Computed values

BeTb2Ge2 [P4/mbm] by r²SCAN => volume 20.2 Å³/atom
Rb3Sb2Br9 [P-3c1] by r²SCAN+rVV10 => density 4.05 g/cm3, signed distance to the hull of all other phases (positive above) 7 meV/atom, cohesion energy 2.81 eV/atom
MoFeN2 [P63/mmc] by r²SCAN => E_f -0.40 eV/atom
Bi2AsS2 [C2/m] by r²SCAN+rVV10 => bulk elastic modulus 38 GPa
MgYLiF6 [P312], temperature: 300 by Boltzmann equation in the hybrid HSE06 => Tr(κph)/3 at 300 K at the HSE06 level 4.1 W/(m·K), min. principal κL (300 K, BTE, HSE06) 3.66 W/(m·K), κL,max/κL,min at 300 K (HSE06, BTE) 1.36, avg. phonon linewidth/frequency (300 K, BTE, HSE06) 4.00 %, proportion of lattice thermal conductivity due to interband phonon tunnelling at 300 K (Boltzmann transport, HSE06) 11.00 %
Ga2InRu [P42nm] by r²SCAN+rVV10 => E_f -0.29 eV/atom
Po2Te3 [R-3m], (11-20) face by r²SCAN+rVV10 => surface energy per unit area 0.35 J m⁻²
Al2Ru [I4/mmm] by r²SCAN => density 6.26 g/cm3, signed distance to the hull of all other phases (positive above) 20 meV/atom, cohesion energy 5.24 eV/atom; vs measured: Al2Ru (Fddd): density 6.206 g/cm³ (X-ray)